compound  functional  remark  result
Ca adatom on a free-standing 1H-WS2 monolayer with two neighbouring V_S2 column vacancies, top and bottom S missing in each  rev-vdW-DF2 on r²SCAN+rVV10 geometries  not checked against measurements; assumes that the spin changes freely  penetration barrier through the sheet from the landing site 4.39 eV
one Mo atom on free-standing monolayer 1H-MoS2 with a vacancy of one Mo and three of its S neighbours (cut from the upper face)  HSE06+rVV10 on r²SCAN+rVV10 geometries  not checked against measurements; a lower path may be missing; leaving the opening costs more  energy barrier for penetration through the sheet from above, measured from the landing site 1.26 eV; permeation barrier through the sheet from the lower side, relative to the adsorption site where the atom lands 1.37 eV
Cr adatom on a free-standing 1H-MoSe2 monolayer with two neighbouring V_Se2 column vacancies, top and bottom Se missing in each  r²SCAN+rVV10  not checked against measurements; assumes that the spin changes freely; leaving the opening costs more  penetration barrier through the sheet from the landing site 0.32 eV; through-sheet diffusion barrier from the deepest site 0.43 eV
isolated Fe atom on defective free-standing ML InSe (one V_Se, upper face)  HSE06+rVV10 on r²SCAN+rVV10 geometries  not checked against measurements; leaving the opening costs more  energy barrier for penetration through the sheet from above, measured from the landing site 0.85 eV; permeation barrier through the sheet from the lower side, relative to the adsorption site where the atom lands 0.59 eV; through-sheet diffusion barrier from the deepest site 1.70 eV
single Mg atom on a freestanding hexagonal-phase SiO2 bilayer, pristine  r²SCAN+rVV10  not checked against measurements  penetration barrier through the sheet from the landing site 1.32 eV
one In atom on a free-standing trigonal-prismatic (1H) WSe2 monolayer missing two adjacent Se atoms from its upper face  RPBE on r²SCAN+rVV10 geometries  not checked against measurements  energy barrier for penetration through the sheet from above, measured from the landing site 4.71 eV; permeation barrier through the sheet from the lower side, relative to the adsorption site where the atom lands 4.10 eV
one Rh adatom on freestanding intact graphene with the in-plane lattice expanded by 4% biaxially  HSE06+rVV10 on r²SCAN+rVV10 geometries  not checked against measurements  penetration barrier through the sheet from the landing site 6.77 eV
one Cs atom on suspended graphene containing a single C vacancy  rev-vdW-DF2 on r²SCAN+rVV10 geometries  not checked against measurements  penetration barrier through the sheet from the landing site 10.22 eV
Fe/1T-HfS2 monolayer with one upper-face S monovacancy (one Fe atom, no substrate)  rev-vdW-DF2 on r²SCAN+rVV10 geometries  not checked against measurements; assumes that the spin changes freely  energy barrier for penetration through the sheet from above, measured from the landing site 1.35 eV; permeation barrier through the sheet from the lower side, relative to the adsorption site where the atom lands 1.76 eV
one Ti atom on a free-standing 1H-MoSe2 sheet missing one complete MoSe_6 trigonal prism  rev-vdW-DF2 on r²SCAN+rVV10 geometries  not checked against measurements; may not be converged; the empty opening is metastable; a trap on the path costs more to leave; leaving the opening costs more  penetration barrier through the sheet from the landing site 0.36 eV
single K adatom on a free-standing pristine 1T-PtSe2 monolayer  HSE06+rVV10 on r²SCAN+rVV10 geometries  not checked against measurements; may not be converged  penetration barrier through the sheet from the landing site 4.90 eV
Nb/1T-PtS2 monolayer with one upper-face S monovacancy (one Nb atom, no substrate)  HSE06+rVV10 on r²SCAN+rVV10 geometries  not checked against measurements; a trap on the path costs more to leave; from below, a trap on the path costs more to leave; assumes that the spin changes freely  energy barrier for penetration through the sheet from above, measured from the landing site 1.34 eV; permeation barrier through the sheet from the lower side, relative to the adsorption site where the atom lands 0.29 eV
isolated Y atom on a suspended pristine 1H-MoTe2 monolayer  r²SCAN+rVV10  not checked against measurements; a trap on the path costs more to leave; assumes that the spin changes freely  penetration barrier through the sheet from the landing site 0.87 eV
single Ta atom on free-standing monolayer 1H-WSe2 with one Se of the top layer substituted by O  RPBE on r²SCAN+rVV10 geometries  not checked against measurements; a trap on the path costs more to leave; from below, a trap on the path costs more to leave; the highest hop lies on one face, not in the crossing; assumes that the spin changes freely  energy barrier for penetration through the sheet from above, measured from the landing site 1.99 eV; permeation barrier through the sheet from the lower side, relative to the adsorption site where the atom lands 0.03 eV
isolated Ta atom on substrate-free 1T-HfSe2 single layer with a cross-layer Se vacancy pair on nearest-neighbour top and bottom sites  RPBE on r²SCAN+rVV10 geometries  not checked against measurements; the empty opening is metastable  penetration barrier through the sheet from the landing site 1.38 eV
Cr/1T-PtS2 monolayer with one upper-face S monovacancy (one Cr atom, no substrate)  rev-vdW-DF2 on r²SCAN+rVV10 geometries  not checked against measurements; from below, a trap on the path costs more to leave; assumes that the spin changes freely  energy barrier for penetration through the sheet from above, measured from the landing site 1.81 eV; permeation barrier through the sheet from the lower side, relative to the adsorption site where the atom lands 1.60 eV